First-principles data

According to r2SCAN+rVV10, neutral nitrogen in an interstitial position (N_i) in tetragonal PtAu (space group #129) (36-atom host supercell) has a density of states within about 0.4 eV of the Fermi level of 0.667 states/eV per atom.
According to SevenNet-0 (machine-learned potential), a neutral oxygen monovacancy (V_O) (site 2 of 4) in monoclinic MgHfTi2O7 (space group #5) (vs. pure elements, 33 atoms/cell) has a formation energy of 6.25 eV.